DFT results

ZnSiN2 (zinc silicon nitride) (I-42d)
functional: PET-OMAD-S (machine-learned potential)
remark: without LO-TO splitting
highest optical phonon frequency at Γ: 870 cm^-1

Ir3NaB (P6/mmm)
functional: PET-OMAD-S (machine-learned potential)
average volume per atom: 14 Å^3/atom